## Ti4C2AsS (No. 187)
DFT-r2SCAN results
orbital-resolved DOS at EF for Ti 3d (eV⁻¹ per Ti atom): 0.67
orbital-resolved DOS at EF for C 2p (eV⁻¹ per C atom): 0.057
orbital-resolved DOS at EF for As 4s (eV⁻¹ per As atom): 0.012
orbital-resolved DOS at EF for As 4p (eV⁻¹ per As atom): 0.33
orbital-resolved DOS at EF for S 3p (eV⁻¹ per S atom): 0.055

## La3VN5 (No. 140)
DFT-r2SCAN results
orbital-resolved DOS at EF for La 5d (eV⁻¹ per La atom): 0.10
orbital-resolved DOS at EF for La 4f (eV⁻¹ per La atom): 0.063
orbital-resolved DOS at EF for V 3d (eV⁻¹ per V atom): 0.050
orbital-resolved DOS at EF for N 2p (eV⁻¹ per N atom): 0.55